Computed values

According to MACE-MPA-0 (machine-learned potential), Sn2Ag3Au4 (space group C2/m) has an E_f of -0.07 eV atom⁻¹.
According to BEEF-vdW, Bi2CaO4 (space group Fdd2) (remark: doubtful: it includes the strain energy of another functional's geometry) has an E_f of -1.72 eV atom⁻¹.
At the r2SCAN+D3(BJ) level, ordered Hf0.5Zr0.5Se0.75S0.25Te (space group Cm) shows an E_f of -1.30 eV atom⁻¹.
At the DFT-PBEsol level, Co2RhFe3 (space group P4/mmm) shows an E_f of 0.00 eV atom⁻¹.
According to PET-OMAD-S+D3(BJ) (machine-learned potential), ordered SbTeSe0.75S0.25 (space group P1) has an E_f of -0.15 eV atom⁻¹.
At the GAM level, H3CdSI3 (space group P1) (remark: doubtful: it includes the strain energy of another functional's geometry) shows an E_f of -0.36 eV atom⁻¹.
According to PET-OMat-S (machine-learned potential), Au5Ag6Zn (space group Immm) has an E_f of -0.09 eV atom⁻¹.
According to DFT-r2SCAN, HfTi4N5 (space group Immm) has an E_f of -1.97 eV atom⁻¹.
According to GAM, TaSr5Sb3O15 (space group P3m1) (remark: doubtful: it includes the strain energy of another functional's geometry) has an E_f of -2.04 eV atom⁻¹.
At the DFT-HSE06 level, Bi2Ir (space group C2/m) (remark: doubtful: it includes the strain energy of another functional's geometry) shows an E_f of -0.08 eV atom⁻¹.
At the OFR2 level, AuRu4Sc5 (space group P4/mmm) (remark: doubtful: it includes the strain energy of another functional's geometry) shows an E_f of -0.63 eV atom⁻¹.
At the DFT-r2SCAN level, Pd2V2C (space group R-3m) shows an E_f of -0.45 eV atom⁻¹.